{"compound": "Cu12Al4Ge3SiS20", "space_group": "#1", "method": "DFT-r2SCAN", "formation energy [eV atom⁻¹]": -0.65}
{"compound": "KLi4Mg2Bi2Sb", "space_group": "R3m", "method": "HSE06+D3", "formation energy [eV atom⁻¹]": -0.63}
{"compound": "YNbB4", "space_group": "#55", "method": "DFT-r2SCAN", "formation energy [eV atom⁻¹]": -0.68}
{"compound": "Cu2Ti2GeO8", "space_group": "#12", "method": "r2SCAN+U", "formation energy [eV atom⁻¹]": -2.14}
{"compound": "Sc3Ti4Ge2N10", "space_group": "#164", "method": "DFT-r2SCAN", "formation energy [eV atom⁻¹]": -1.53}
{"compound": "Y3ZrN4", "space_group": "#65", "method": "DFT-r2SCAN", "formation energy [eV atom⁻¹]": -1.97}
{"compound": "Bi3Po2Te2", "space_group": "#166", "method": "r2SCAN+rVV10", "formation energy [eV atom⁻¹]": -0.13}
{"compound": "Rb2Si4O9", "space_group": "#2", "method": "DFT-r2SCAN", "formation energy [eV atom⁻¹]": -2.86, "experiment": "Rb2Si4O9 (phase not stated): formation enthalpy -980.8 kcal/mol (single crystal, 298 K)"}
{"compound": "Ag2Hg2GeO4", "space_group": "#23", "method": "HSEsol", "formation energy [eV atom⁻¹]": -0.69}
{"compound": "SnWO4", "space_group": "#88", "method": "DFT-r2SCAN", "formation energy [eV atom⁻¹]": -1.95, "experiment": "SnWO4 (phase not stated): formation enthalpy -1163 kJ/mol (298 K)"}
{"compound": "Cs2Hf(O2)F4", "space_group": "C2", "method": "r2SCAN+rVV10", "formation energy [eV atom⁻¹]": -3.04}
{"compound": "CdBi2", "space_group": "Pnnm", "method": "r2SCAN+rVV10", "formation energy [eV atom⁻¹]": 0.08}
{"compound": "Mg2Ti3WN6", "space_group": "#160", "method": "DFT-r2SCAN", "formation energy [eV atom⁻¹]": -1.51}
{"compound": "HfTa3Ge4As3Se", "space_group": "#99", "method": "DFT-r2SCAN", "formation energy [eV atom⁻¹]": -0.53}
{"compound": "ZnCoS2", "space_group": "#26", "method": "DFT-r2SCAN", "formation energy [eV atom⁻¹]": -0.73}
{"compound": "Na7CN2", "space_group": "#164", "method": "DFT-r2SCAN", "formation energy [eV atom⁻¹]": -0.23}
{"compound": "KBeAlAsP", "space_group": "#44", "method": "r2SCAN+rVV10", "formation energy [eV atom⁻¹]": -0.63}
{"compound": "Sr2Ca2Bi3PaO12", "space_group": "#1", "method": "DFT-HSE06", "formation energy [eV atom⁻¹]": -2.30}
{"compound": "FeIr3O6", "space_group": "#146", "method": "r2SCAN+U", "formation energy [eV atom⁻¹]": -0.85}
{"compound": "As2S3", "space_group": "#164", "method": "r2SCAN+rVV10", "formation energy [eV atom⁻¹]": -0.07, "experiment": "As2S3 (amorphous): formation enthalpy -66.9 kJ/mol (298.15 K)"}
{"compound": "tetradymite (Bi2Te2S)", "method": "r2SCAN+D4", "formation energy [eV atom⁻¹]": -0.34}
{"compound": "Ni2MnCl6", "space_group": "P-3m1", "method": "r2SCAN+U+rVV10", "formation energy [eV atom⁻¹]": -1.23}
{"compound": "YTc2", "space_group": "Fd-3m", "method": "DFT-r2SCAN", "formation energy [eV atom⁻¹]": -0.14}
{"compound": "LiGeB6", "space_group": "#64", "method": "r2SCAN+rVV10", "formation energy [eV atom⁻¹]": -0.19}